{"formula": "rhombohedral NaLiTa2O6", "sg": "R3", "xc": "PBEsol", "remark": "doubtful: it includes the strain energy of another functional's geometry", "mixing energy relative to LiTaO3 and NaTaO3 in the R3c structure [meV atom⁻¹]": 16.94}